Calculated properties

At the r2SCAN+U, by a search for non-collinear orders level, F$_{5}$Fe$_{2}$KO (P4/mmm) shows a net moment with spins free to turn of 0.00 μB per formula unit.

At the r2SCAN+U, by a search for non-collinear orders level, Na4CrOsW2O12 (P-1) shows a net moment with spins free to turn of 0.00 μB per formula unit.

At the r2SCAN, by a search for non-collinear orders level, Ba$_{2}$CrKO$_{12}$Ru$_{2}$SrTi (Cmme) shows a net moment with spins free to turn of 1.80 μB per formula unit.

At the r2SCAN, by a search for non-collinear orders level, Ta4Mn5CoAl2 (C2/m) shows a net moment with spins free to turn of 3.13 μB per formula unit.

At the r2SCAN+U, by a search for non-collinear orders level, barium titanium rhenium oxide (Ba$_{2}$Ti$_{5}$ReO$_{14}$) (R$\bar{3}$m) shows a net moment with spins free to turn of 0.00 μB per formula unit.

At the r2SCAN, by a search for non-collinear orders level, La7Zr5Os3O28 (R-3m) shows a net moment with spins free to turn of 0.00 μB per formula unit.

According to r2SCAN+U, by a search for non-collinear orders, Fe3O4 (Imma) has a net moment with spins free to turn of 4.00 μB per formula unit.

According to r2SCAN+U, by a search for non-collinear orders, vanadium molybdenum oxide (V$_{3}$MoO$_{6}$) (Ia$\bar{3}$) has a net moment with spins free to turn of 0.00 μB per formula unit.

According to r2SCAN, by a search for non-collinear orders, Ag$_{7}$AlF$_{27}$Fe$_{3}$Mg$_{7}$O$_{3}$ (P3) has a net moment with spins free to turn of 0.00 μB per formula unit.

According to r2SCAN, by a search for non-collinear orders, sodium copper manganese selenide (NaCuMnSe$_{2}$) (P3m1) has a net moment with spins free to turn of 0.00 μB per formula unit.

According to r2SCAN+U+rVV10, by a search for non-collinear orders, Mn7SF12 (P1) has a net moment with spins free to turn of 5.00 μB per formula unit.

At the r2SCAN+U, by a search for non-collinear orders level, aluminum tungsten molybdenum oxide (AlW$_{3}$Mo$_{2}$O$_{12}$) (Cmmm) shows a net moment with spins free to turn of 0.00 μB per formula unit.